DFT results

Formula, System, Method, Remark, Thermochemical threshold at 0 K [eV]
"e + NHBr2 → H + NBr2+ + 2e (dissociative ionization, gas phase)", -, r2SCAN-D4//ωB97X-D3(BJ), not checked against measurements, 12.76
gas-phase ion-pair formation e⁻ + BCl2(NMe2) → BCl(NMe2)⁺ + Cl⁻ + e⁻, -, r2SCAN-D4//ωB97X-D3(BJ), not checked against measurements, 7.97
electron-impact ion-pair formation from gas-phase CH3CF2 giving CH3CF⁺ and F⁻, "parent molecule: 1,1-difluoroethyl radical", r2SCAN-D4//ωB97X-D3(BJ), not checked against measurements, 10.29
loss of a neutral Y atom on electron ionization of gaseous Y(OH) to leave OH⁺ and 2 free electrons, -, ωB97M-V//ωB97X-D3(BJ), not checked against measurements; an atom's spin-orbit lowering may be too small, 18.55
gas-phase dissociative ionization e⁻ + Ru(C2Me2)(CO)4 → Ru(CO)4 + MeC≡CMe⁺ + 2 e⁻, C2Me2: 2-butyne, ωB97M-V//ωB97X-D3(BJ), not checked against measurements, 10.32
gas-phase ion-pair formation e⁻ + CuCl(NCMe) → Cu(NCMe)⁺ + Cl⁻ + e⁻, NCMe: acetonitrile, r2SCAN-D4//ωB97X-D3(BJ), not checked against measurements, 7.47
dissociative electron capture by gaseous CCl3Br to give CCl2Br⁻ and atomic chlorine, -, ωB97M-V//ωB97X-D3(BJ), not checked against measurements, 0.83
the gas-phase dissociative ionization e⁻ + TiCp2 → TiCp⁺ + Cp + 2 e⁻, -, ωB97M-V//ωB97X-D3(BJ), not checked against measurements, 10.28
the gas-phase dissociative electron attachment e⁻ + BH2(CF3) → BH(CF3) + H⁻, -, ωB97M-V//ωB97X-D3(BJ), not checked against measurements, 3.85
the gas-phase dissociative electron attachment e⁻ + MoFCl3 → MoCl3⁻ + F, -, PBE0-D3(BJ)//ωB97X-D3(BJ), not checked against measurements, 2.16
dissociative electron capture by gaseous CBrI2 to give CI2⁻ and atomic bromine, -, r2SCAN-D4//ωB97X-D3(BJ), not checked against measurements, 0.21
gas-phase dissociative electron attachment e⁻ + RhMe → Rh + CH3⁻, -, B2GP-PLYP-D3(BJ)//ωB97X-D3(BJ), not checked against measurements; a ground state's spin is unsure; an atom's spin-orbit lowering may be too small, 2.37